Computed values

compound & symmetry & system & functional & result & observed \\
\hline
Ta4MoMn & P4/mmm & gap: HSE06 & Meep, on r²SCAN & reticle-induced offset in best focus between two pitches 9.4 nm; dense-line contrast of the mask 90.6 % & - \\
ZnSiAsP & I212121 & - & r²SCAN+rVV10 & formation enthalpy -0.3 eV atom⁻¹ & - \\
Al$_{4}$GaSb$_{5}$ & No. 160 & - & r²SCAN+rVV10 & magnetic moment per atom 0.0 Bohr magnetons per atom & - \\
AlRu$_{2}$Sc & No. 225 & spin-orbit: if heavy & r2SCAN meta-GGA & ρ(300 K) for 8 nm × 8 nm wire (r2SCAN, SOC-corrected where applicable) 26.5 micro-ohm cm & - \\
Al$_{3}$Co$_{5}$ & No. 65 & - & r2SCAN meta-GGA & crystallographic density D$_{x}$ 6.83 g cm⁻³; energy relative to competing phases 26 meV per atom; E$_{coh}$ 4.68 eV atom⁻¹; DOS at E$_{F}$ 0.21 per eV per atom & - \\
InYS$_{3}$ & No. 62 & - & HSE06 hybrid DFT & calculated band-gap energy 1.9 eV & - \\
Mn$_{2}$CaO$_{4}$ & No. 70 & - & r²SCAN+U & maximum local moment m$_{max}$ 3.30 Bohr magnetons; net magnetization 0.00 T; min(E$_{non}$-FM) − E$_{FM}$ -52 meV per magnetic atom & Mn2CaO4 (orthorhombic, Pbcm): ordered moment 3.6 μB (for Mn, 4.2 K) \\
Ga$_{2}$SeS & No. 156 & - & vdW-DF-cx & calculated band-gap energy 0.9 eV & - \\
(011) double perovskite RuLa$_{2}$LiO$_{6}$ surface & - & - & r2SCAN meta-GGA & E$_{vac}$ − E$_{VBM}$ 4.4 eV & - \\
MgTiN2 & I41/amd & (001) surface & r2SCAN meta-GGA & surface formation energy 1.3 J/m^2 & - \\
Ga2SiTe & I-42d & gap: own, wavelength: 589, thickness: 500 & r²SCAN with independent particles and r²SCANh's gap & difference in optical absorption threshold between polarizations 0.11 eV; optical absorption coefficient α at 589 nm 2.41 per μm; theoretical maximum solar cell efficiency for a film 500 nm thick 18.3 %; ion-clamped dielectric constant within the independent-particle approximation (IPA) 11.20 & - \\
InScTe$_{3}$ & No. 160 & - & MPB, on r²SCAN+rVV10 with the gap of HSE06 & smallest distance between the centers of two waveguides for 1550 nm light 1109 nm & - \\